First-principles data

Calculations on a neutral Cu monovacancy (site 2 of 3) in intermetallic SrHfCu₁₀ in P6/mmm (36 atoms/cell) with r2SCAN yield an average outward movement of the atoms coordinating the defect site of -0.002 Å and a largest atomic shift in the host crystal of 0.254 Å.
Calculations on a neutral Te monovacancy in MoSeTe in P3̄m1 (24 atoms/cell) with rev-vdW-DF2 yield an average outward movement of the atoms coordinating the defect site of -0.060 Å and a largest atomic shift in the host crystal of 0.088 Å.
With PBE, we obtain for neutral antisite Ir on the Al sublattice in B2 AlIr in Pm3̄m (32 atoms/cell) an average outward movement of the atoms coordinating the defect site of 0.053 Å and a largest atomic shift in the host crystal of 0.053 Å.
With PBE+D3(BJ), we obtain for a neutral Te monovacancy (site 4 of 5) in BiSb₃SeTe₅ in Cm (30 atoms/cell) an average outward movement of the atoms coordinating the defect site of -0.154 Å and a largest atomic shift in the host crystal of 0.256 Å.
Calculations on a neutral O vacancy (next to 6 Mg) in Mg2ZnO3 in P-3m1 (24-atom cell) with PBE yield an average outward movement of the atoms coordinating the defect site of 0.015 Å and a largest atomic shift in the host crystal of 0.016 Å.
Calculations on a neutral Nb monovacancy in NbS₂ (niobium sulfide) in P6₃/mmc (24 atoms/cell) with PBE+D3(BJ) yield an average outward movement of the atoms coordinating the defect site of 0.011 Å and a largest atomic shift in the host crystal of 0.062 Å.
Calculations on neutral antisite Ge on the Si sublattice in Mg₂GeSiN₄ in P2₁ (32 atoms/cell) with LDA yield an average outward movement of the atoms coordinating the defect site of 0.091 Å and a largest atomic shift in the host crystal of 0.100 Å.
Calculations on neutral antisite Al on the Ni sublattice in intermetallic TiNi₂Al₃ in P3̄m1 (24 atoms/cell) with PBE yield an average outward movement of the atoms coordinating the defect site of 0.060 Å and a largest atomic shift in the host crystal of 0.137 Å.
Calculations on a neutral Zn vacancy in TiZnTe4 in P2/m (24-atom cell) with PBEsol yield an average outward movement of the atoms coordinating the defect site of -0.090 Å and a largest atomic shift in the host crystal of 0.175 Å.
With r²SCAN+rVV10, we obtain for a neutral H monovacancy in CdH₂O₂ in P3̄m1 (30 atoms/cell) an average outward movement of the atoms coordinating the defect site of -0.003 Å and a largest atomic shift in the host crystal of 0.367 Å.
Calculations on neutral antisite Si on the C sublattice (site 3 of 6) in PbSi₅C₆ in Pm (24 atoms/cell) with r2SCAN yield an average outward movement of the atoms coordinating the defect site of 0.212 Å and a largest atomic shift in the host crystal of 0.262 Å.
With PBEsol, we obtain for a neutral As vacancy in CaAlAs in P3m1 (27-atom cell) an average outward movement of the atoms coordinating the defect site of -0.522 Å and a largest atomic shift in the host crystal of 1.357 Å.
Calculations on neutral antisite In on the Ga sublattice in CuAu-ordered InGaSb₂ (32 atoms/cell) with PBE yield an average outward movement of the atoms coordinating the defect site of 0.133 Å and a largest atomic shift in the host crystal of 0.133 Å.
With PBEsol, we obtain for a neutral Si monovacancy (next to 3 Nb, 5 Si and 2 W) in NbWSi₄ (niobium tungsten silicide) in Cmmm (36 atoms/cell) an average outward movement of the atoms coordinating the defect site of 0.009 Å and a largest atomic shift in the host crystal of 0.077 Å.
With LDA, we obtain for neutral antisite Ga on the In sublattice (site 2 of 2) in InGaAlAs₃ (indium gallium aluminum arsenide) in Pmm2 (24 atoms/cell) an average outward movement of the atoms coordinating the defect site of -0.123 Å and a largest atomic shift in the host crystal of 0.129 Å.
With PBE, we obtain for neutral antisite Si on the Ge sublattice (site 3 of 3) in Ge₃Si₅ in R3m (32 atoms/cell) an average outward movement of the atoms coordinating the defect site of -0.037 Å and a largest atomic shift in the host crystal of 0.044 Å.